Computed values

formula & space group & system & functional & remark & ideal cleavage strength (rigid separation, estimated at the opening where the r2SCAN stress peaks) [GPa] \\
\hline
bismuth oxyselenide & I4/mmm & cleavage along the (001) plane, anti-ThCr2Si2-type structure, cut between atomic planes 1.81 Å apart, with Se outermost on one side and Bi on the other & PBEsol on rescaled r2SCAN geometries & not checked against measurements & 14.4 \\
silica & P3₁21 & cleavage along the (011̄2) plane, α-quartz structure, cleaved between atomic planes 0.23 Å apart, O-terminated on one side and Si-terminated on the other & PBEsol on rescaled r2SCAN geometries & not checked against measurements; the indices depend on the axes' setting, which may be turned 180° about c from the usual one & 49.3 \\